{"formula": "PbCu2O3", "sg": "Cmmm", "xc": "HSE06", "electronic DOS in a window of about ±0.2 eV centered on the Fermi energy [states/eV per atom]": 0.236, "Voigt–Reuss–Hill shear modulus [GPa]": 40.18, "Hill Young's modulus EH [GPa]": 107.0, "ν (Hill average)": 0.332, "longitudinal sound speed in the polycrystalline material [km/s]": 4.553, "transverse elastic wave velocity in the polycrystal [km/s]": 2.285}
{"formula": "2H-TaS2", "xc": "LDA (VWN)", "electronic DOS in a window of about ±0.2 eV centered on the Fermi energy [states/eV per atom]": 0.797}